Calculated properties

[RPBE//r²SCAN+rVV10] (0001) surface of β-Si3N4 covered by 6.0 NH2 and 6.0 NH per nm², reaction N-WCl4* + N2H4 → N-WCl3(NHNH2)* + HCl (co-reactant's ligand exchange; following N-H* + WCl5 → N-WCl4* + HCl; the grafted W is bonded to one N of the surface; one surface proton has also moved), 1.50 nm² supercell (remark: r2SCAN+rVV10 missed its lab check on barriers; a lower path may exist): activation barrier (largest rise from a minimum to a saddle) = 1.21 eV, transition-state energy (relative to the separated reactants) = 0.78 eV, reverse barrier (from an intermediate) = 0.98 eV, overall barrier (largest rise from any state to a later one, desorption included) = 1.21 eV
[RPBE//r²SCAN+rVV10] α-cristobalite SiO2(101) slab with 4.9 single Si–OH groups per square nanometer of surface, reaction O-AlMe2* + H2 → O-AlHMe* + CH4 (co-reactant's ligand exchange; following O-H* + AlMe3 → O-AlMe2* + CH4; the grafted Al is bonded to one O and one OH of the surface), cell area 1.63 nm² (remark: r2SCAN+rVV10 missed its lab check on barriers): activation barrier (from the adsorbed state) = 1.58 eV, transition-state energy (relative to the separated reactants) = 1.62 eV, reverse barrier (from the adsorbed products) = 1.43 eV